BiTl2AsCl8 [Immm, #71]
functional: DFT (PBEsol)
average distance from As to its 6 nearest neighbors: 2.508 angstrom

ordered LiAgSnSb1.5As0.5 [Fmm2, #42]
functional: DFT (PBE)
average distance from As to its 6 nearest neighbors: 2.711 angstrom

Al5GaAs6 [C2/m, #12]
functional: DFT (PBE)
average distance from As to its 6 nearest neighbors: 2.660 angstrom

Ta4As3P [C2]
functional: DFT (PBEsol)
average distance from As to its 6 nearest neighbors: 2.592 angstrom
average distance from P to its 6 nearest neighbors: 2.560 angstrom

ordered NbAs0.625P0.375 [P1, #1]
functional: DFT (PBE)
average distance from As to its 6 nearest neighbors: 2.615 angstrom